First-principles data

amorphous In-Ga-Zn-O (In:Ga:Zn = 2:1:1), O atom (bonded to 3 In and 1 Zn; 2.43 Å from the defect) at an O vacancy holding one H (charge -1; as H on metal; the missing O was bonded to 1 In, 1 Ga and 1 Zn; nearest metals Ga at 1.5 Å, In at 1.8 Å, Zn at 2.1 Å, In at 3.6 Å and In at 3.6 Å) | HSE06 on r²SCAN geometries (remark: such values missed their lab check; a learned potential made the glass; it may ionize in a larger cell; metals trap two of the electrons, and in HSE06 such forms are almost never as stable as charge +1; the sign means little, as η is near 1) | ¹⁷O C_Q: -3.57 MHz
alpha-quartz SiO2 [P3221], B on Si's site next to interstitial Li, charge +1, spin 1/2, about C1 symmetry, nucleus: Si with 4 O at 1.60 to 1.63 Å, 3.45 Å from the atom with the most spin | HSE06 hybrid DFT | integrated spin magnetization in the atom's Voronoi volume: 0.000 electrons | atomic p spin population ρp (PAW sphere): -0.001 electrons | d-projected spin magnetization within the atom's PAW sphere: 0.001 electrons
InMe3 adsorbed on bare amorphous HfO2, coverage 0.84 per nm², reacted: split into InC2H6 (on O) and CH3 (on Hf), 1 In-C bond opened | RPBE-D3//r²SCAN+rVV10 (remark: not checked against measurements; one small patch, and a learned potential made the glass; other products may be lower) | adsorption energy with surface reaction, referenced to the gas-phase molecule (exothermic negative): -1.63 eV
InGaZnO4 (amorphous, initially bare) after HF adsorption to a surface coverage of 3.4 per square nanometer, simulation cell with a 1.16 nm² cross-section parallel to the surface | r²SCAN+rVV10 (remark: a rebuilt layer, which a real surface needn't reach; from a provisional projection; one patch of a glass that a learned potential made) | mean ICOHP of the intact In–O back bonds before modification, for surface In bonded to 2 F of the added atoms: -4.02 eV | bond-averaged ICOHP for intact back bonds from surface In with 2 added F to neighboring O, after modification: -3.39 eV
Si(111) surface terminated by one H per top-layer Si, after replacement of 5.2 per nm² of the H by Cl, one impact of a neutral 25 eV Ar atom, θ = 0° from the surface normal, impact parameter b = 1.16 Å (Cl, height 2.0 Å) and 1.16 Å (Si, depth 0.1 Å), T_slab = 0 K, depth = 0 at the topmost host atom, negative above | r²SCAN molecular dynamics (remark: one trajectory, not a mean) | projectile depth at 34.8 fs: -2.39 Å | projectile depth at 43.3 fs: -1.92 Å | projectile depth at 79.4 fs: -0.93 Å | projectile depth at 141 fs: -1.91 Å | projectile depth at 231.5 fs: -4.12 Å | projectile depth at 293.9 fs: -5.85 Å
amorphous In-Ga-Zn oxide (In:Ga:Zn = 1:2:1), O atom (bonded to 2 In and 1 Ga; 3.72 Å from the defect) at an O vacancy holding two H (charge +2; as one H on metal and a hydroxyl; the missing O was bonded to 2 In, 1 Ga and 1 Zn; nearest metals Zn at 2.0 Å, In at 2.2 Å, In at 2.3 Å, Ga at 2.5 Å and In at 3.4 Å) | r2SCAN meta-GGA (remark: not checked against measurements; a learned potential made the glass; without the cell's charged background, about 0.2 eV higher per unit of positive charge; with the core hole its sign may differ) | ΔEB(O 1s, initial state) with respect to the pristine-film O average: 0.58 eV | initial-state contribution to the O 1s binding energy shift, referenced to the same atom with no defect present: 0.23 eV
amorphous In-Zn oxide (In:Zn = 1:5), Zn atom (bonded to 4 O; 2.72 Å from the defect) at an O vacancy holding two H (charge +2; as one H on metal and a hydroxyl; the missing O was bonded to 4 Zn; nearest metals Zn at 1.9 Å, Zn at 2.0 Å, Zn at 2.2 Å, Zn at 2.4 Å and Zn at 2.7 Å) | LAK on r²SCAN geometries (remark: such values missed their lab check; a learned potential made the glass) | ⁶⁷Zn NMR quadrupolar coupling parameter C_Q: 9.7 MHz
amorphous Ga-Zn-O with Ga:Zn = 1:5, O atom (neighbours Ga at 1.84 Å (which has 4 O), Zn at 1.94 Å (4 O), Zn at 2.08 Å (5 O), Zn at 2.32 Å (5 O)), defect-free, melt-quenched sample 3, broadened by 1 eV, energy scale aligned to the experimental peak of ZnO | LAK with a full core hole on r²SCAN geometries (remark: such values missed their lab check; a learned potential made the glass) | oxygen K-edge photoabsorption onset (defined by σ reaching 0.25 Mb): 531.91 eV | normalized first moment of the O K-edge XAS spectrum over 528–548 eV: 538.37 eV | location of the 1st of 2 maxima in the O K-edge absorption cross-section: 534.5 eV | O K-edge XAS peak position (peak 2 of 2): 538.8 eV
antipolar orthorhombic (Pbca) Hf0.5Zr0.5O2 with Sr on 3.12% of the cation sites and compensating vacancies on 1.56% of the O sites, clamped to the polar phase's (111) plane at +2% biaxial strain, in its own lowest orientation, one quasi-random Zr16Hf15SrO63 cell | r²SCAN+rVV10 (remark: not checked against measurements) | relative energy (polar Pca2_1 film = 0): -5.8 meV per formula unit
gaseous PtF5, name: platinum pentafluoride | binary-encounter-Bethe (BEB) theory on G0W0 levels//ωB97X-D3(BJ) (remark: not checked against measurements) | total electron-impact ionization cross section at 15 eV: 0.126 Å² | total electron-impact ionization cross section at 20 eV: 1.54 Å² | total electron-impact ionization cross section at 30 eV: 4.91 Å² | total electron-impact ionization cross section at 50 eV: 8.55 Å² | total electron-impact ionization cross section at 70 eV: 10.1 Å² | total electron-impact ionization cross section at 100 eV: 10.8 Å²
alpha-quartz germania, Hf_Ge-Si_Ge associate, charge 0, C1 symmetry, local vibrational mode: the 6th highest of 9, in a phonon gap | r2SCAN meta-GGA (remark: its lab check passed, but had no case like this) | ²⁸Si→³⁰Si isotope shift of the harmonic frequency for the defect's Si atom: -7.4 cm^-1
protolytic elimination of CH4 from Sn(CH3)2Cl2 + HCl to form Sn(CH3)Cl3 in the gas phase | PBE0-D3(BJ)//ωB97X-D3(BJ) (remark: the same calculation in ωB97M-V missed its lab check on activation energies) | ΔH‡ (298 K, singlet path, vs. separated reactants): 100.2 kJ mol⁻¹
amorphous In-Ga-Zn-O (In:Ga:Zn = 1:4:1), O atom (bonded to 1 In and 2 Ga; 3.61 Å from the defect) at an O vacancy holding one H (charge +1; as H on metal; the missing O was bonded to 1 In and 2 Ga; nearest metals Ga at 2.0 Å, In at 2.1 Å, Ga at 2.2 Å, Ga at 3.1 Å and In at 3.6 Å) | HSE06 on r²SCAN geometries (remark: such values missed their lab check; a learned potential made the glass) | ¹⁷O C_Q: 4.79 MHz
zirconium trialuminide (Al3Zr) [I4/mmm], substitutional H (H_Al) in the off-centre configuration, Al sublattice 4d, Strukturbericht D0_23 | RPBE (remark: not checked against measurements) | E_f − E_f,min for H sites, Al-rich limit bounded by zero native defect formation energy: 2.02 eV | E_f − E_f,min for H sites, Zr-rich limit bounded by zero native defect formation energy: 1.12 eV | defect formation energy relative to the lowest-energy H site, with chemical potentials halfway between their extremes: 1.53 eV
the aqueous oxidation of the Si-H bond of Si(OH)-H on an edge of a ten-atom cage cut from silicon and capped with H, as on a (100) face (a cluster model of silicon) by H2O2 with HF, 3 further explicit waters, etchant at 1 mol/L, its parts already together, multistep oxidation | r²SCAN-D4/SMD//B3LYP-D4 (remark: this method missed its lab check) | ΔGRC relative to isolated reactants (T = 25 °C): 19.6 kJ mol⁻¹ | relative Gibbs free energy of TS1 (Si-O bond forming and 2 H transfers, 25 °C, separated reactants set to zero): 63.7 kJ mol⁻¹ | G(adduct intermediate) − G(separated reactants) at 25 °C: 58.8 kJ mol⁻¹ | ΔG of TS2 relative to the separated reactants (H–O formation, Si–H and O–O cleavage, 2 H transfers, 25 °C): 61.8 kJ mol⁻¹ | free energy of the product complex with respect to the isolated reactants at 25 °C: -425.0 kJ mol⁻¹
HF/H3PO4 attack on the Si–N bond of Si(OSiH3)(NH2)2–NHSiH3 (SiON cluster model) in water, with 3 extra water molecules treated explicitly, 1 mol L⁻¹ preassembled etchant, via an associative pathway | LC-ωPBE-D3(BJ)/SMD//B3LYP-D4 (remark: this method missed its lab check; probably overstates the barrier, as another protonated group would leave first; another of the molecules may react from a side branch more easily; ωB97M-V's Si-N barriers are far below those from measured etch rates) | activation free energy at 25 °C (largest rise from the reactants or any earlier minimum, on or off the pathway): 88.0 kJ mol⁻¹ | log10 k (Eyring, per bond, k in s⁻¹, 25 °C, 1 M preassociated etchant): -2.6